Calculated properties

Calculations on Ba2O12Pt3Rh (space group R-3m, rhombohedral) with DFT-r2SCAN yield a sizes of spin moments (with spin-orbit coupling, Pt) of 0.16 μB, a sizes of spin moments (with spin-orbit coupling, Rh) of 0.76 μB, a sizes of spin moments (with spin-orbit coupling, O) of 0.17 μB and a net spin moment (with spin-orbit coupling) of 0.35 μB per formula unit.

With r2SCAN+U, we obtain for Mn2O6SbV (space group P21/c, monoclinic) a sizes of spin moments (with spin-orbit coupling, Mn) of 4.20 μB and a sizes of spin moments (with spin-orbit coupling, V) of 1.52 μB.

Calculations on CrO6TaY (space group P-31c, trigonal) with r2SCAN+U yield a sizes of spin moments (with spin-orbit coupling, Cr) of 1.71 μB and a net spin moment (with spin-orbit coupling) of 2.00 μB per formula unit.

With DFT-r2SCAN, we obtain for Ca2N4PuTh (space group P2/m, monoclinic) a sizes of spin moments (with spin-orbit coupling, Pu) of 3.52 μB.